DFT results

Q: What does DD-RSH-CAM with spin-orbit coupling give for Ba2LuHfHO5 in Cmcm?
A: The theoretical band gap is 6.1 eV.